Simulation summary

r2SCAN+rVV10 predicts that Tl(0001) in contact with SnO2(110) (remark: this method failed a lab check: a work of adhesion's change between two substrates) has a work of separation of 1.03 J/m^2, a metal–substrate work of adhesion W_a (not exceeding 2σ_metal) of 0.94 J/m^2 and a wetting angle of 0 degrees.
r2SCAN with HSE06 band edges gives InGaAs2(001) contacted by C49-TiSi2 (remark: this method failed a lab check: a barrier's change between two contacts on one III–V crystal; this method failed a lab check: a barrier's change between two nitrides or other such compounds on Si or Ge) an n-type SBH of -0.11 eV and a p-type SBH of 0.63 eV.
r2SCAN+rVV10 with HSE06 band edges predicts that P-3m1 Pd3P2S8(0001) on Fm-3m HgF2(111) has a ΔE_v (film relative to the substrate) of 1.27 eV and a ΔE_c (film relative to the substrate) of 1.31 eV.
r2SCAN with HSE06 band edges gives GaN(10-10) contacted by Ta2Co (remark: this method failed its lab check) an n-type SBH of 0.65 eV and a p-type SBH of 2.50 eV.
r2SCAN with HSE06 band edges predicts that Si(111) contacted by Ag has an n-type SBH of 0.67 eV and a p-type SBH of 0.45 eV. Experimentally, Ag on Si has a Schottky barrier for electrons of 0.78 eV (single crystal, (111) face, n-type, cleaved surface, C-V) and a Schottky barrier for holes of 0.53 eV (p-type).
r2SCAN+rVV10 with HSE06 band edges predicts that 1L-MoTeSe/1L-WSeS (remark: this method failed a lab check: barrier for holes) has a ΔE_v (bottom layer relative to the top layer) of -0.122 eV.
r2SCAN+rVV10 predicts that Cmcm Zr3AlN(001) on F-43m AlSb(110) has a shortest interatomic distance across the interface of 2.65 angstrom and an interface dipole barrier of -0.71 eV.
r2SCAN+rVV10 with HSE06 band edges gives monolayer ZrS2 on ZrSiSe (remark: this method failed a lab check: a barrier's change between two contacts, against spectra) an n-type SBH of 0.276 eV and a p-type SBH of 1.711 eV.
r2SCAN+rVV10 predicts that a film of Rh2P(111) (Fm-3m) on TmIn3(111) (Pm-3m) has a work of separation of 2.41 J/m^2, a shortest interatomic distance across the interface of 2.63 angstrom and a V_CPD of 0.52 eV.
r²SCAN predicts that largely disordered IrZr on amorphous ZrO2 with 4.5 O/nm² between them (remark: a learned potential made the glass; this method failed its lab check) has an effective metal work function of 3.851 eV.
r²SCAN gives a crystalline MoV gate electrode on HfO2, with 4.5 O/nm² at the interface (remark: a learned potential made the glass; this method failed its lab check) an effective metal work function of 4.221 eV.
r2SCAN with HSE06 band edges gives GaN(0001) contacted by Ho (remark: this method failed its lab check; 4f levels left out) an n-type SBH of 0.93 eV and a p-type SBH of 2.22 eV.